formula	space group	case	functional	remark	base-10 logarithm of the solid solubility of carbon at 100 °C in atoms per matrix atom	base-10 logarithm of the solid solubility of carbon at 400 °C in atoms per matrix atom	base-10 logarithm of the solid solubility of carbon at 800 °C in atoms per matrix atom
cubic platinum dialuminide (PtAl2)	Fm-3m	point defect C_i, C pushes one Pt aside and takes its lattice position, CH4/H2 atmosphere at 1 bar of each gas, barring compound formation	r2SCAN+rVV10 on rescaled r2SCAN geometries	not checked against measurements; the lowest interstitial has a host atom off its site, which may take a high barrier to reach; in the undisturbed crystal it would dissolve less, bind to vacancies more strongly and perhaps move faster	-33.4	-15.5	-6.9
hexagonal vanadium disilicide (VSi2)	P6222	point defect C_i, p(CH4) = p(H2) = 1 bar, assuming no compound formation	r2SCAN+rVV10 on rescaled r2SCAN geometries	not checked against measurements	-43.3	-21.9	-11.7